Calculated properties

PBEsol ΔSCF on r²SCAN+rVV10 geometries gives a C atom (in C7H9MgO3; bonded to 2 H and 2 C) of the adsorbed product of the step O-Mg(EtCp)* + O3 → O-Mg(EtCpO3)* (earlier: Mg(EtCp)2 binds at O-H and loses EtCp as EtCpH) on α-cristobalite SiO2(101) surface with 4.9 single silanol groups per nm² (at a coverage of 0.61/nm²) (remark: not checked against measurements; the product may have lower forms) a core-level C 1s binding-energy shift (relative to C bonded to 2 H and 2 C in gaseous Mg(EtCp)2) of -0.80 eV.
HSE06 ΔSCF on r²SCAN+rVV10 geometries gives a C atom (bonded to 3 H and Al, and to Al of the surface; one of 2 alike) of intact adsorbed AlMe2(OiPr) on pristine (0001) facet of α-phase Al2O3 (at a coverage of 0.73/nm²) (remark: not checked against measurements; at best metastable, as a reacted form is lower) a ΔBE(C 1s) vs. C bonded to 3 H and Al in AlMe2(OiPr)(g) of -0.09 eV.
r²SCAN ΔSCF gives the Nb–C complex (Nb_Hf–C_O) in m-HfO2 (charge +3, on the O site with 3 Hf at 2.04 to 2.14 Å, atom: C with 2 O at 1.50 Å, 1 Nb at 2.02 Å and 2 Hf at 2.38 to 2.79 Å, part of the defect) (remark: such values missed their lab check) a ΔEB(C 1s) relative to C_i (q = +4) of -5.64 eV, a C 1s initial-state CLS vs. C_i (q = +4) of -4.68 eV and a C 1s XPS shift due to final-state effects (referenced to interstitial carbon in the +4 charge state) of -0.96 eV.
HSE06 ΔSCF on r²SCAN+rVV10 geometries predicts that a C atom (bonded to O and Co, and to O of the surface) of intact adsorbed dicobalt hexacarbonyl tert-butylacetylene on bare monoclinic ZrO2(-111) (coverage 0.75 per nm²) (remark: not checked against measurements; at best metastable, as a reacted form is lower; less sure, as electrons probably drifted into a level that the hole pulls down) has a core-level C 1s binding-energy shift (relative to C bonded to O and Co in gaseous CCTBA, a mean over 6 such atoms) of -1.23 eV.
HSE06 ΔSCF on r²SCAN+rVV10 geometries gives a C atom (in C12H29N3Ta; bonded to N and 3 C) of the adsorbed product of the step N-H* + Ta(NtBu)(NEt2)3 → N-Ta(NtBu)(NEt2)2* + HNEt2 on β-Si3N4(0001) surface with 6.0 NH2 and 6.0 NH groups per nm² (at a coverage of 0.67/nm²) (remark: not checked against measurements; the product may have lower forms) a core-level C 1s binding-energy shift (relative to C bonded to N and 3 C in gaseous Ta(NtBu)(NEt2)3) of -0.69 eV.